DFT results

r²SCAN predicts that wurtzite CdTe [P63mc, hexagonal] (remark: doubtful: it includes the strain energy of another functional's geometry) has an E − EZB of 3.09 meV/atom.

PET-MAD-S 1.6 (machine-learned potential) gives AlSb [P63/mmc, hexagonal] an E − EZB of 285.3 meV/atom.

GFN1-xTB (tight binding) gives rock-salt InAs an E − EZB of -376.7 meV/atom.

r²SCAN predicts that GaP [P63/mmc, hexagonal] (remark: doubtful: it includes the strain energy of another functional's geometry) has an E − EZB of 507.8 meV/atom.

revTPSS predicts that 6H-SiC (relaxed from P63mc polymorph 2) has an E − EZB of -0.92 meV/atom.

PBE+D3 predicts that rock-salt InN (initial structure: rock salt) (remark: doubtful: it includes the strain energy of another functional's geometry) has an E − EZB of 172.8 meV/atom.

AM05 gives hexagonal ZnTe [P63mc, hexagonal] an E − EZB of 5.79 meV/atom.

PBE predicts that rock-salt CdS has an E − EZB of 135.3 meV/atom.